{"compound": "Cs2PdSeTe", "space_group": "Imm2", "system": "neutral Cs interstitial, 35-atom cell", "method": "HSE06", "theoretical widest gap near the Fermi level [eV]": 1.468, "theoretical gap between filled and empty levels [eV]": 0.000}
{"compound": "LuPtP(112̄0)", "space_group": "P6̄m2", "system": "10.1 Å film", "method": "LDA", "work function [eV]": 4.51}
{"compound": "LaBiIn₂O₆", "space_group": "Pmn2₁", "method": "PBEsol", "volume [Å³/atom]": 13.8}
{"compound": "hcp Co", "space_group": "P63/mmc", "system": "Cr substituting for Co, 1 in 36", "method": "BEEF-vdW", "remark": "doubtful: it includes the strain energy of another functional's geometry", "substitution energy [eV]": 0.42}
{"compound": "Co₂Al₅", "space_group": "P6₃/mmc", "method": "revTPSS", "remark": "doubtful: the average over energy may be far from the value at the Fermi level itself, and can even change the other way", "density of states within about 0.4 eV of the Fermi level [states/eV per atom]": 0.281}
{"compound": "RuNi₆Zn", "space_group": "P4/mmm", "system": "neutral V_Ni center (next to 8 Ni, 2 Ru and 2 Zn), 32-atom cell", "method": "r2SCAN", "mean outward shift of the defect site's first shell of neighbours [Å]": -0.022, "largest shift of a host atom [Å]": 0.094}
{"compound": "SrCa₂Pt₉", "space_group": "R3̄m", "method": "r2SCAN", "lattice constant a [Å]": 5.414, "lattice constant c [Å]": 26.41}
{"compound": "ordered Hf₁.₅Ti₀.₅N", "space_group": "Amm2", "system": "neutral V_Hf center (site 1 of 2), 24-atom cell", "method": "r2SCAN", "density of states within about 0.4 eV of the Fermi level [states/eV per atom]": 0.494}
{"compound": "Al3As2Sb", "space_group": "P63mc", "system": "Sn substituting for As (site 1 of 2), 1 in 16", "method": "PBEsol", "remark": "doubtful: the k-mesh, or the interpolation on it, may be too coarse", "net spin moment of the cell [μB]": 0.421, "largest spin moment on one atom [μB]": 0.037}
{"compound": "CrFe₄Rh", "space_group": "F4̄3m", "method": "r2SCAN", "volume [Å³/atom]": 13.0}
{"compound": "CsAcSSe", "space_group": "R3m", "system": "neutral Cuᵢ center, 28-atom cell, from the pure elements", "method": "PBEsol", "defect formation energy [eV]": 1.61}
{"compound": "WRu₂Ga", "space_group": "P4/mmm", "method": "PET-OMAD-S (machine-learned potential)", "energy of formation [eV/atom]": -0.19}
{"compound": "ordered Ga₀.₆Al₀.₄P₀.₄Sb₀.₆", "space_group": "Cm", "method": "PET-OMat-S (machine-learned potential)", "remark": "without LO-TO splitting", "top optical phonon [cm-1]": 392}
{"compound": "Mg2Ir3Zn6", "system": "(100) film, about 9 Å thick (on the ordered crystal's own axes), with Ca for the outermost Mg", "method": "BEEF-vdW", "work function [eV]": 3.37}
{"compound": "ordered ZnS₀.₂₅Se₀.₇₅", "space_group": "Cm", "system": "neutral V_Se center (site 3 of 3), 32-atom cell, from the pure elements", "method": "PBEsol", "defect formation energy [eV]": 3.47}
{"compound": "Ti4MoNi", "space_group": "P4/mmm", "method": "SevenNet-0 (machine-learned potential)", "lowest optical phonon at the zone centre (negative if imaginary) [cm⁻¹]": 71.83}
{"compound": "RhIn₅", "space_group": "Pmma", "system": "Pb_In center (site 2 of 4), 1 in 20", "method": "r2SCAN+SOC", "density of states within about 0.4 eV of the Fermi level [states/eV per atom]": 0.340}
{"compound": "Al₃B₂P₄As(010)", "space_group": "Cm", "system": "5.3 Å film", "method": "HISS+SOC", "remark": "doubtful: it includes the strain energy of another functional's geometry", "surface energy [J/m2]": 1.11}
{"compound": "Nb₅Cr(010)", "space_group": "Cmmm", "system": "6.7 Å film", "method": "r2SCAN", "work function [eV]": 4.58}
{"compound": "Co₃PtNi₃(0001)", "space_group": "P6₃/m", "system": "10.2 Å film", "method": "CHGNet 0.3.0 (machine-learned potential)", "surface energy [J/m2]": 1.33}
{"compound": "CoAg₂Al₂(112̄0)", "space_group": "R3m", "system": "4.2 Å film", "method": "HSE06", "theoretical band gap [eV]": 0.00}
{"compound": "Hf3SSe3Te2", "space_group": "P3m1", "system": "neutral S vacancy, 36-atom cell, from the pure elements", "method": "r2SCAN+SOC", "remark": "doubtful: it includes the strain energy of another functional's geometry", "defect formation energy [eV]": 4.72}
{"compound": "Ga4Al2N3P3", "space_group": "P2", "method": "r2SCAN-L", "theoretical gap between filled and empty levels [eV]": 0.000}
{"compound": "TaSn₂SSe₅", "space_group": "Cm", "method": "HSE06+D3(BJ)", "density of states within about 0.2 eV of the Fermi level [states/eV per atom]": 0.156}